Calculated properties

crystal, symmetry, functional, volume [Å³/atom]
Sr2RhH7, C2/c, r2SCAN, 12.0